Crystal, Case, Functional, Remark, Result
C-for-S substitution in a freestanding 1T-phase HfS2 monolayer, -, dielectric-dependent range-separated hybrid r2SCAN, such values missed their lab check, E(+2/+1) - E_VBM 0.74 eV; E_CBM - E(+2/+1) 2.32 eV; charge-state transition energy E(+2/+1) on the absolute vacuum scale -6.76 eV
"5-cation-layer CeO2(111) slab (fluorite, Fm-3m) in vacuum", each surface carrying 3 added H2O per 51 Å², one-shot HSE06 on r2SCAN+rVV10 orbitals and geometries, not checked against measurements; sensitive to the arrangement of H; the k-mesh can miss a band edge, ionization energy (IE) on the side with the higher vacuum energy 7.09 eV; ionisation potential referenced to the lower of the two faces' vacuum levels 6.67 eV